Calculations on an O atom (bonded to 2 In, 1 Ga and 1 Zn; 2.70 Å from the defect) at interstitial H (charge -1; as H on metal; nearest metals Ga at 1.7 Å, Zn at 1.8 Å, Ga at 2.5 Å, In at 2.9 Å and In at 3.2 Å) in melt-quenched amorphous InGaZnO4 (quench rate 3 K/ps) with r²SCAN (remark: not checked against measurements; a learned potential made the glass; usually not the lowest form at this charge; without the cell's charged background, about 0.2 eV higher per unit of positive charge; with the core hole its sign may differ) yield an O 1s XPS binding energy shift (initial-state approximation) referenced to the mean of all O sites in the defect-free film of -0.16 eV and an initial-state oxygen 1s core-electron binding energy minus that of the same atom without the defect of -0.22 eV.